Computed values

## dissociative ionization of gaseous SnCl₃(OCH₂CF₃) to SnCl₃⁺ + OCH₂CF₃ + 2e⁻ by electron impact
B2GP-PLYP-D3(BJ)//ωB97X-D3(BJ) results
remark: not checked against measurements
thermochemical onset at 0 K: 11.87 eV

## electron-induced heterolysis InH(NH₂) → InH⁺ + NH₂⁻ in the gas phase
r²SCAN-D4//ωB97X-D3(BJ) results
remark: not checked against measurements
thermochemical onset at 0 K: 9.05 eV

## gas-phase ion-pair formation e⁻ + GeMe(OH) → Ge(OH)⁺ + CH3⁻ + e⁻
r²SCAN-D4//ωB97X-D3(BJ) results
remark: not checked against measurements
thermochemical onset at 0 K: 9.70 eV

## gas-phase dissociative electron attachment e⁻ + BMe2(OH2) → BMe(OH2) + CH3⁻
ωB97M-V//ωB97X-D3(BJ) results
remark: not checked against measurements; a ligand is only loosely held, with no true bond
thermochemical onset at 0 K: 3.08 eV

## the gas-phase dissociative electron attachment e⁻ + RhH(PF3)2 → Rh(PF3)2 + H⁻
PBE0-D3(BJ)//ωB97X-D3(BJ) results
remark: not checked against measurements
thermochemical onset at 0 K: 2.09 eV

## gas-phase dissociative attachment (e + SnCl₂(CO) → CO + SnCl₂⁻)
CCSD(T)//ωB97X-D3(BJ) results
remark: not checked against measurements
thermochemical onset at 0 K: -1.42 eV

## the gas-phase dissociative ionization e⁻ + SiFCl → SiF⁺ + Cl + 2 e⁻
B2GP-PLYP-D3(BJ)//ωB97X-D3(BJ) results
remark: not checked against measurements
thermochemical onset at 0 K: 11.91 eV

## gas-phase EI fragmentation pathway NbO(OH)₃ + e⁻ → Nb(OH)₃ + O⁺ + 2e⁻
B2GP-PLYP-D3(BJ)//ωB97X-D3(BJ) results
remark: not checked against measurements; a ground state's spin is unsure
thermochemical onset at 0 K: 21.66 eV

## gas-phase dissociative electron attachment e⁻ + RuCpH(CO) → RuCp(CO) + H⁻
B2GP-PLYP-D3(BJ)//ωB97X-D3(BJ) results
remark: not checked against measurements
thermochemical onset at 0 K: 2.51 eV

## gas-phase ion-pair formation e⁻ + MoO(Me-amd) → Mo(Me-amd)⁺ + O⁻ + e⁻, Me-amd: N,N'-dimethylacetamidinato
CCSD(T)//ωB97X-D3(BJ) results
remark: not checked against measurements; some of this molecule's thresholds have a large triples correction
thermochemical onset at 0 K: 11.16 eV

## gas-phase dissociative electron attachment e⁻ + SnPhCl3 → SnCl3⁻ + Ph
PBE0-D3(BJ)//ωB97X-D3(BJ) results
remark: not checked against measurements
thermochemical onset at 0 K: -0.84 eV

## gas-phase dissociative ionization e⁻ + Zn(OiPr) → Zn⁺ + OiPr + 2 e⁻
CCSD(T)//ωB97X-D3(BJ) results
remark: not checked against measurements
thermochemical onset at 0 K: 10.82 eV

## the gas-phase ion-pair formation e⁻ + HfF2(OH)2 → HfF2(OH)⁺ + OH⁻ + e⁻
r²SCAN-D4//ωB97X-D3(BJ) results
remark: not checked against measurements
thermochemical onset at 0 K: 11.45 eV

## polar dissociation of an isolated CF₃CH₂OH molecule to CF₃CHOH⁺ and H⁻ by electron impact, parent molecule: 2,2,2-trifluoroethanol
PBE0-D3(BJ)//ωB97X-D3(BJ) results
remark: not checked against measurements
thermochemical onset at 0 K: 11.60 eV

## the gas-phase dissociative ionization e⁻ + HfCpCl2 → HfCl2⁺ + Cp + 2 e⁻
CCSD(T)//ωB97X-D3(BJ) results
remark: not checked against measurements
thermochemical onset at 0 K: 12.25 eV

## gas-phase EI fragmentation pathway CoI₂ + e⁻ → CoI + I⁺ + 2e⁻
B2GP-PLYP-D3(BJ)//ωB97X-D3(BJ) results
remark: not checked against measurements; includes a large, rough spin-orbit shift
thermochemical onset at 0 K: 12.87 eV

## dissociation of gas-phase NbF₅(OH₂) on electron capture into neutral F and a loose fragment complex of overall formula NbF₄(OH₂)⁻
r²SCAN-D4//ωB97X-D3(BJ) results
remark: not checked against measurements
thermochemical onset at 0 K: 4.54 eV

## the gas-phase dissociative ionization e⁻ + iBu → Me2C=CH2 + H⁺ + 2 e⁻, parent molecule: isobutyl radical
r²SCAN-D4//ωB97X-D3(BJ) results
remark: not checked against measurements
thermochemical onset at 0 K: 15.04 eV

## the gas-phase ion-pair formation e⁻ + TaCl5(NMe3) → TaCl4(NMe3)⁺ + Cl⁻ + e⁻
ωB97M-V//ωB97X-D3(BJ) results
remark: not checked against measurements
thermochemical onset at 0 K: 6.46 eV

## gas-phase dissociative electron attachment e⁻ + GaH(OiPr) → GaH + OiPr⁻
CCSD(T)//ωB97X-D3(BJ) results
remark: not checked against measurements
thermochemical onset at 0 K: 0.61 eV

## gas-phase dissociative ionization e⁻ + nPrOH → CH3CH2CHOH⁺ + H + 2 e⁻, parent molecule: 1-propanol
ωB97M-V//ωB97X-D3(BJ) results
thermochemical onset at 0 K: 10.43 eV

## polar dissociation of an isolated HfClBr₂ molecule to HfBr₂⁺ and Cl⁻ by electron impact
B2GP-PLYP-D3(BJ)//ωB97X-D3(BJ) results
remark: not checked against measurements
thermochemical onset at 0 K: 9.02 eV

## gas-phase dissociative attachment (e + ZnCl(OSiH₃) → SiH₃O + ZnCl⁻)
ωB97M-V//ωB97X-D3(BJ) results
remark: not checked against measurements
thermochemical onset at 0 K: 2.19 eV

## the gas-phase dissociative electron attachment e⁻ + IrI(CO) → IrI⁻ + CO
ωB97M-V//ωB97X-D3(BJ) results
remark: not checked against measurements; a ground state's spin is unsure
thermochemical onset at 0 K: 0.38 eV

## gas-phase dissociative ionization e⁻ + BF3(SMe2) → BF2(SMe2) + F⁺ + 2 e⁻
PBE0-D3(BJ)//ωB97X-D3(BJ) results
remark: not checked against measurements
thermochemical onset at 0 K: 24.39 eV

## the gas-phase dissociative ionization e⁻ + Ru(CNMe) → Ru⁺ + CNMe + 2 e⁻, CNMe: methyl isocyanide
PBE0-D3(BJ)//ωB97X-D3(BJ) results
remark: not checked against measurements; an atom's spin-orbit lowering may be too small
thermochemical onset at 0 K: 9.25 eV

## gas-phase EI fragmentation pathway Ni(O)H + e⁻ → NiO + H⁺ + 2e⁻
CCSD(T)//ωB97X-D3(BJ) results
remark: not checked against measurements; a ground state's spin is unsure
thermochemical onset at 0 K: 15.40 eV

## the gas-phase ion-pair formation e⁻ + GeMe(vinyl) → GeMe⁺ + C2H3⁻ + e⁻
ωB97M-V//ωB97X-D3(BJ) results
remark: not checked against measurements
thermochemical onset at 0 K: 9.38 eV

## O-atom loss on electron ionization of gaseous WO₂S (products: WOS⁺ + O + 2 e⁻)
B2GP-PLYP-D3(BJ)//ωB97X-D3(BJ) results
remark: not checked against measurements; spin-contaminated
thermochemical onset at 0 K: 14.92 eV

## gas-phase dissociative electron attachment e⁻ + Mg(NHMe)2 → Mg(NHMe) + NHMe⁻
PBE0-D3(BJ)//ωB97X-D3(BJ) results
remark: not checked against measurements
thermochemical onset at 0 K: 2.67 eV

## the gas-phase dissociative ionization e⁻ + SnF4(NMe3) → SnF3(NMe3) + F⁺ + 2 e⁻
B2GP-PLYP-D3(BJ)//ωB97X-D3(BJ) results
remark: not checked against measurements
thermochemical onset at 0 K: 22.15 eV

## the gas-phase dissociative electron attachment e⁻ + SeMe(iPr) → Se(iPr) + CH3⁻
r²SCAN-D4//ωB97X-D3(BJ) results
remark: not checked against measurements
thermochemical onset at 0 K: 2.59 eV